| Formula | Theory | Remark | Result |
|---|---|---|---|
| Ta₂Ni(101)/cubic ZrO₂(110) junction | r2SCAN+rVV10 | this method failed a lab check: work of separation | interface separation energy 2.95 J/m2 |
| V₂AlC(0001)/YVO₄(110) junction | r2SCAN+rVV10 | - | shortest distance across the interface 1.91 angstrom; interface dipole barrier 0.101 eV |